| Compound | Case | Method | Remark | Result |
|---|---|---|---|---|
| a-InGaZnO4 model prepared by cooling at 3 K/ps | Ga atom (bonded to 4 O; to 5 O without the defect; 2.14 Å from the defect) at an O vacancy (charge +2; the missing O was bonded to 2 Ga and 2 Zn; nearest metals Ga at 2.1 Å, Zn at 2.2 Å, Zn at 2.3 Å, Ga at 2.3 Å and In at 3.4 Å) | HSE06 on r2SCAN geometries | such values missed their lab check; a learned potential made the glass | C_Q (e²qQ/h) of ⁷¹Ga 22.4 MHz |
| amorphous Ga2O3 | Ga atom (bonded to 4 O; 2.99 Å from the defect) at an O vacancy (charge +2; the missing O was bonded to 3 Ga; nearest metals Ga at 2.6 Å, Ga at 2.8 Å, Ga at 2.8 Å, Ga at 3.0 Å and Ga at 3.2 Å) | r2SCAN | such values missed their lab check; a learned potential made the glass | C_Q (e²qQ/h) of ⁷¹Ga -27.7 MHz; EFG tensor asymmetry 0.24 |